DFT results

An ordered monolayer of the thiol C12H10S (R-SH → RS* + H*, R = biphenyl-4-yl, H* on a surface anion) on bare (101) surface of anatase TiO2 (2-molecule cell, 5.17 molecules/nm²) was studied in BEEF-vdW on rev-vdW-DF2 geometries (remark: this kind of calculation missed its lab check; such changes were mostly too negative; protons moved, so the layer isn't quite the equation's product), where its vacuum level shift ΔE_vac on coating, excluding band bending equals -1.25 eV.

Within r²SCAN+rVV10 on rev-vdW-DF2 geometries, an ordered monolayer of the carboxylic acid C5H10O2 (R-COOH → RCOO* + H*, R = butyl, H* on a surface anion) on pristine MgO(100) (2-molecule cell, 3.25 molecules/nm²) (remark: this kind of calculation missed its lab check; such changes were mostly too negative) is found to have a vacuum level shift ΔE_vac on coating, excluding band bending of 0.52 eV.

An ordered monolayer of the amine C4H11N (R-NH2 → RNH2*, R = butyl) on bare Ru(10-10) (3.49 molecules per nm², 2 per cell) was studied in BEEF-vdW on rev-vdW-DF2 geometries (remark: this kind of calculation missed its lab check; such changes were mostly too negative), where its overlayer-induced change in work function ΔW equals -2.51 eV.

Within BEEF-vdW on rev-vdW-DF2 geometries, an ordered monolayer of the amine C12H27N (R-NH2 → RNH2*, R = dodecyl) on bare tetragonal SrTiO3(001), SrO-ended (3-molecule cell, 4.95 molecules/nm²) (remark: this kind of calculation missed its lab check; such changes were mostly too negative) is found to have a vacuum level shift ΔE_vac on coating, excluding band bending of -0.44 eV.

Within optB88-vdW on rev-vdW-DF2 geometries, an ordered monolayer of the phosphonic acid C6H6F9O3P (R-PO(OH)2 → RPO3H* + H*, R = 1H,1H,2H,2H-perfluorohexyl, H* on a surface anion) on bare monoclinic HfO2(001) (2.53 molecules per nm², 2 per cell) (remark: this kind of calculation missed its lab check; such changes were mostly too negative; the surface may rebuild to a lower form; protons moved, so the layer isn't quite the equation's product; includes a rearrangement of the surface) is found to have a vacuum level shift ΔE_vac on coating, excluding band bending of -1.11 eV.

An ordered monolayer of the phosphonic acid C11H26NO3P (R-PO(OH)2 → RPO3H* + H*, R = 11-aminoundecyl, H* on a surface anion) on bare GaN(10-10) (4.06 molecules per nm², 2 per cell) was studied in r²SCAN+rVV10 on rev-vdW-DF2 geometries (remark: this kind of calculation missed its lab check; such changes were mostly too negative; protons moved, so the layer isn't quite the equation's product), where its vacuum level shift ΔE_vac on coating, excluding band bending equals 0.37 eV.

Within BEEF-vdW on rev-vdW-DF2 geometries, an ordered monolayer of the thiol C12H26S (R-SH → RS* + H*, R = dodecyl, H* on a surface anion) on uncovered (0001) surface of the hexagonal phase of La2O3 (2-molecule cell, 4.99 molecules/nm²) (remark: this kind of calculation missed its lab check; such changes were mostly too negative; includes a rearrangement of the surface) is found to have a vacuum level shift ΔE_vac on coating, excluding band bending of -0.12 eV.

Within optB88-vdW on rev-vdW-DF2 geometries, an ordered monolayer of the phosphonic acid C18H39O3P (R-PO(OH)2 → RPO3* + H2, R = octadecyl) on clean Ni(111) single-crystal surface (1-molecule cell, 3.21 molecules/nm²) (remark: this kind of calculation missed its lab check; such changes were mostly too negative; noisy by about 0.05 eV) is found to have an overlayer-induced change in work function ΔW of -0.88 eV.

An ordered monolayer of the carboxylic acid C13H10O2 (R-COOH → RCOO* + H*, R = biphenyl-4-yl, H* on a surface anion) on wurtzite ZnO, clean (10-10) surface (2-molecule cell, 3.98 molecules/nm²) was studied in r²SCAN+rVV10 on rev-vdW-DF2 geometries (remark: this kind of calculation missed its lab check; such changes were mostly too negative), where its vacuum level shift ΔE_vac on coating, excluding band bending equals -1.24 eV.

An ordered monolayer of the thiol C18H38S (R-SH → RS* + ½ H2, R = octadecyl) on bare Re(0001) (4.36 molecules per nm², 2 per cell) was studied in r²SCAN+rVV10 on rev-vdW-DF2 geometries (remark: this kind of calculation missed its lab check; such changes were mostly too negative), where its overlayer-induced change in work function ΔW equals -1.89 eV.

An ordered monolayer of the carboxylic acid C13H26O2 (R-COOH → RCOO* + ½ H2, R = dodecyl) on clean Ta(110) single-crystal surface (2-molecule cell, 5.21 molecules/nm²) was studied in optB88-vdW on rev-vdW-DF2 geometries (remark: this kind of calculation missed its lab check; such changes were mostly too negative; noisy by about 0.05 eV; a carboxylate has bent over, and binds through its carbon too), where its overlayer-induced change in work function ΔW equals -1.23 eV.

Within BEEF-vdW on rev-vdW-DF2 geometries, an ordered monolayer of the carboxylic acid C5H10O2 (R-COOH → RCOO* + ½ H2, R = butyl) on bare WC(0001), ending in W (1-molecule cell, 4.55 molecules/nm²) (remark: this kind of calculation missed its lab check; such changes were mostly too negative; a carboxylate has bent over, and binds through its carbon too) is found to have an overlayer-induced change in work function ΔW of -0.60 eV.

Within rev-vdW-DF2, an ordered monolayer of the phosphonic acid C6H7O3P (R-PO(OH)2 → RPO3H* + H*, R = phenyl, H* on a surface anion) on pristine (110) surface of rutile GeO2 (2-molecule cell, 3.74 molecules/nm²) (remark: this kind of calculation missed its lab check; sensitive to the slab's thickness; such changes were mostly too negative; a proton has passed between the heads, so the equation gives their average form) is found to have a vacuum level shift ΔE_vac on coating, excluding band bending of -2.68 eV.

Within optB88-vdW on rev-vdW-DF2 geometries, an ordered monolayer of the alkyne C20H38 (R-C≡CH → RCC* + ½ H2, R = octadecyl) on clean Rh(111) single-crystal surface (1-molecule cell, 5.36 molecules/nm²) (remark: this kind of calculation missed its lab check; such changes were mostly too negative; noisy by about 0.05 eV) is found to have an overlayer-induced change in work function ΔW of -1.54 eV.

An ordered monolayer of the carboxylic acid C13H23F3O2 (R-COOH → RCOO* + ½ H2, R = 12,12,12-trifluorododecyl) on clean Al(111) single-crystal surface (1-molecule cell, 3.63 molecules/nm²) was studied in r²SCAN+rVV10 on rev-vdW-DF2 geometries (remark: this kind of calculation missed its lab check; such changes were mostly too negative; a thicker slab binds a little more weakly), where its overlayer-induced change in work function ΔW equals -0.48 eV.

Within rev-vdW-DF2, an ordered monolayer of the silanetriol C8H20O3Si (O-H* + R-Si(OH)3 → O-Si(OH)2R* + H2O, R = octyl) on Si(111), with one OH on each top Si atom (2-molecule cell, 3.13 molecules/nm²) (remark: this kind of calculation missed its lab check; such changes were mostly too negative; the silanes aren't cross-linked) is found to have a vacuum level shift ΔE_vac on coating, excluding band bending of 0.28 eV.